Simulation summary

Calculations on a Si dopant on a La site in A-lanthanum sesquioxide (charge 0, spin 1/2, about Cs symmetry, nucleus: La with 7 O at 2.33 to 2.76 Å, 3.86 Å from the atom with the most spin, mean of 2 alike) with HSE06 (remark: hardly checked against measurements for such a metal; this charge is never the stable one; probably depends on the cell's size; the orbital term is left out, and may be large; the isotropic part lacks core polarization) yield a principal ¹³⁹La hyperfine coupling of smallest magnitude of 22.9 MHz, a principal ¹³⁹La hyperfine coupling of second-largest magnitude of 23.9 MHz and a ¹³⁹La A-tensor principal component (largest in magnitude) of 24.3 MHz.